First-principles data

PET-OMat-S (machine-learned potential) run on Ba₃Zn₂Sb₄ in C2/m, monoclinic finished: mean atomic volume = 34 A^3/atom
SOGGA run on monoclinic aluminum orthoniobate in C2/m, monoclinic finished: mean atomic volume = 12 A^3/atom
r2SCAN run on Cd₄Zn₃S₅Te₂ in R3m, rhombohedral, external pressure of 4.5 GPa finished: mean atomic volume = 24 A^3/atom
HSE06 run on Ba₂MgZnAl in Cm, monoclinic finished: mean atomic volume = 33 A^3/atom